{"compound": "TiAl2Si", "space_group": "I-4m2", "method": "DFT (PBEsol)", "magnetic moment [μB per atom]": 0.0}
{"compound": "Bi2CdZnO6", "space_group": "R3", "method": "vdW-DF3-opt2", "magnetic moment [μB per atom]": 0.0}
{"compound": "CsCu2I3", "space_group": "Cmcm", "method": "hybrid DFT (HSE06)", "magnetic moment [μB per atom]": 0.0}
{"compound": "CsIn5Te8", "space_group": "C2/m", "method": "r²SCAN+rVV10", "magnetic moment [μB per atom]": 0.0}
{"compound": "NaBiF6 (sodium hexafluorobismuthate)", "space_group": "Fm-3m", "method": "DFT (r2SCAN)", "magnetic moment [μB per atom]": 0.0}
{"compound": "BaZnIn3", "space_group": "I4mm", "method": "DFT (PBEsol)", "magnetic moment [μB per atom]": 0.0}
{"compound": "KLiO", "space_group": "Cmce", "method": "hybrid DFT (HSE06)", "magnetic moment [μB per atom]": 0.0}
{"compound": "Li4Ir2PdPt2", "space_group": "R-3m", "method": "r²SCAN+rVV10", "magnetic moment [μB per atom]": 0.0}
{"compound": "Na2Ge2O5 (sodium digermanate)", "space_group": "P4/nmm", "method": "DFT (r2SCAN)", "magnetic moment [μB per atom]": 0.0}
{"compound": "ReNi4", "space_group": "I4/m", "method": "DFT (PBE)", "magnetic moment [μB per atom]": 0.0}
{"compound": "Sr5PdCd4", "space_group": "P4/m", "method": "DFT (PBEsol)", "magnetic moment [μB per atom]": 0.0}
{"compound": "Li4Pd2HF", "space_group": "P-6m2", "method": "DFT (r2SCAN)", "magnetic moment [μB per atom]": 0.0}
{"compound": "K2Ge2Si2O7", "space_group": "P-3m1", "method": "DFT (r2SCAN)", "magnetic moment [μB per atom]": 0.0}
{"compound": "Zn5Sb2Br4", "space_group": "I-4", "method": "r²SCAN+rVV10", "magnetic moment [μB per atom]": 0.0}
{"compound": "La3NiPd4", "space_group": "P-6", "method": "DFT (r2SCAN)", "magnetic moment [μB per atom]": 0.0}
{"compound": "Sr2AgCd", "space_group": "Fm-3m", "method": "DFT (r2SCAN)", "magnetic moment [μB per atom]": 0.0}
{"compound": "PtZnSn", "space_group": "F-43m", "method": "DFT (r2SCAN)", "magnetic moment [μB per atom]": 0.0}
{"compound": "Ca4TiN4", "space_group": "P-1", "method": "DFT (PBEsol)", "magnetic moment [μB per atom]": 0.0}
{"compound": "KBrF2", "space_group": "R-3m", "method": "hybrid DFT (HSE06)", "magnetic moment [μB per atom]": 0.0}
{"compound": "ZrICl3", "space_group": "Pc", "method": "HSE06+D3", "magnetic moment [μB per atom]": 0.0}
{"compound": "NbOBr3 (niobium oxide tribromide)", "space_group": "C2", "method": "r²SCAN+rVV10", "magnetic moment [μB per atom]": 0.0}
{"compound": "Mn3SeS2", "space_group": "Imm2", "method": "HSE06+D3", "magnetic moment [μB per atom]": 0.0}
{"compound": "AgCdVO4", "space_group": "Cc", "method": "DFT (r2SCAN)", "magnetic moment [μB per atom]": 0.0}
{"compound": "CsLiMoSe4", "space_group": "I-4", "method": "r²SCAN+rVV10", "magnetic moment [μB per atom]": 0.0}
{"compound": "Rb2AgNbS4", "space_group": "Fddd", "method": "r²SCAN+rVV10", "magnetic moment [μB per atom]": 0.0}
{"compound": "BaTaNbO6", "space_group": "P3", "method": "DFT (r2SCAN)", "magnetic moment [μB per atom]": 0.0}
{"compound": "La4NpS5", "space_group": "I4/m", "method": "DFT (r2SCAN)", "magnetic moment [μB per atom]": 0.0}
{"compound": "TiCuAuZn", "space_group": "F-43m", "method": "DFT (r2SCAN)", "magnetic moment [μB per atom]": 0.0}
{"compound": "BiCl3 (bismuth(III) chloride)", "space_group": "P-3", "method": "r²SCAN+rVV10", "magnetic moment [μB per atom]": 0.0}
{"compound": "CdPb3", "space_group": "Pm-3m", "method": "DFT (PBEsol)", "magnetic moment [μB per atom]": 0.0}
{"compound": "Tl2SrO2", "space_group": "R-3m", "method": "DFT (r2SCAN)", "magnetic moment [μB per atom]": 0.0}
{"compound": "InTi4N3", "space_group": "P-6m2", "method": "DFT (r2SCAN)", "magnetic moment [μB per atom]": 0.0}